Calculations on the gas-phase ion-pair formation e⁻ + InCl2(hmds) → InCl2⁻ + hmds⁺ (rearranged) + e⁻ (hmds: bis(trimethylsilyl)amido) with PBE0-D3(BJ)//ωB97X-D3(BJ) (remark: not checked against measurements) yield a thermochemical threshold energy at 0 K of 5.59 eV.
Calculations on the gas-phase dissociative electron attachment e⁻ + Si(NH2)(OMe)3 → Si(NH2)(OMe)2 + OCH3⁻ with CCSD(T)//ωB97X-D3(BJ) (remark: not checked against measurements) yield a thermochemical threshold energy at 0 K of 3.84 eV.